Calculated properties

At the BLYP level, Pd$_{2}$SnPbF$_{12}$ (space group R$\bar{3}$m) (remark: doubtful: it includes the strain energy of another functional's geometry) shows an energy of mixing ΔE$_{mix}$ (reference states: PdPbF$_{6}$ and PdSnF$_{6}$, both in space group R$\bar{3}$m) of -0.112 meV atom⁻¹.